DFT-r2SCAN predicts that an isolated 1.82 nm thick (110) slab of NiAl (nickel monoaluminide) [#221] (slab of 9 atomic layers, ordered N adlayer (8.6 atoms/nm²) on the top surface, 300 K, transport along [001], projected onto atomic spheres) (remark: the adsorbed layer is unstable against desorbing as molecules) has a ballistic conductance projected onto layer 6 from the top (Al + Ni), normalized to the total of 10.6 %, a ballistic conductance projected onto layer 7 from the top (Al + Ni), normalized to the total of 11.4 %, a ballistic conductance projected onto layer 8 from the top (Al + Ni), normalized to the total of 11.5 % and a ballistic conductance projected onto layer 9 from the top (Al + Ni), normalized to the total of 12.6 %.

DFT-r2SCAN predicts that an isolated 1.06 nm thick (100) slab of TiN (titanium nitride) [#225] (decomposed using atomic-sphere projections, conduction along [011] at 300 K, film of 5 atomic planes) has a ballistic conductance projected onto layer 1 from the top (Ti + N), normalized to the total of 18.7 %, a ballistic conductance projected onto layer 2 from the top (Ti + N), normalized to the total of 21.7 % and a ballistic conductance projected onto layer 3 from the top (Ti + N), normalized to the total of 19.2 %.

DFT-r2SCAN predicts that an isolated 1.13 nm thick (111) slab of AlPt [#198] (16 atomic planes, asymmetric terminations, upper face ending in Pt and truncated 0.87 Å above the next Al plane, 300 K, conduction in the [10-1] direction, site-projected within atomic spheres) has a proportion of the total ballistic conductance G_bal in atomic plane 1 from the top (a plane of platinum) of 5.8 %, a proportion of the total ballistic conductance G_bal in atomic plane 2 from the top (a plane of aluminum) of 3.7 %, a proportion of the total ballistic conductance G_bal in atomic plane 3 from the top (a plane of platinum) of 16.2 %, a proportion of the total ballistic conductance G_bal in atomic plane 4 from the top (a plane of aluminum) of 0.6 %, a proportion of the total ballistic conductance G_bal in atomic plane 5 from the top (a plane of platinum) of 7.3 % and a proportion of the total ballistic conductance G_bal in atomic plane 6 from the top (a plane of aluminum) of 2.4 %.

DFT-r2SCAN gives an isolated 3.07 nm thick (111) slab of Al3Sc (scandium trialuminide) [#221] (slab of 13 atomic layers, ordered N adlayer (3.5 atoms/nm²) on the top surface, 300 K, transport along [10-1], projected onto atomic spheres) a ballistic conductance projected onto layer 12 from the top (Al + Sc), normalized to the total of 8.4 % and a ballistic conductance projected onto layer 13 from the top (Al + Sc), normalized to the total of 9.5 %.